DFT results

Crystal	Symmetry	Case	Method	Remark	Result
PtInPb	P4/nmm	-	HSE12+SOC	-	electronic DOS in a window of about ±0.2 eV centered on the Fermi energy 0.324 states/eV per atom
Cu2CdSnTe4	I-42m	+1.5% uniaxial strain along [100]	PBEsol	-	E_strained − E_unstrained 0.686 meV per atom; longitudinal stress in uniaxial tension (+) or compression (−) 0.525 GPa
SrLa2Te2F4	I4/mmm	-	AM05	doubtful: it includes the strain energy of another functional's geometry	formation energy -3.06 eV per atom
Zr2MoAg	P4/mmm	-	MACE-MPA-0 (machine-learned potential)	-	formation energy -0.09 eV per atom